Computed values

HSE06+D3 run on Nb3VO10 in Pm finished: crystallographic density D_x = 4.609 g/cm³, mean nearest-neighbor separation = 1.782 Å, a-axis lattice constant = 6.552 Å, b = 3.724 Å, lattice constant c = 7.230 Å, β (conventional cell) = 90.86 degrees
r2SCAN run on ordered Bi2Sn0.5Si0.5O5 in Cm finished: crystallographic density D_x = 7.874 g/cm³, mean nearest-neighbor separation = 1.953 Å, a-axis lattice constant = 5.533 Å, b = 15.98 Å, lattice constant c = 5.451 Å, β (conventional cell) = 91.21 degrees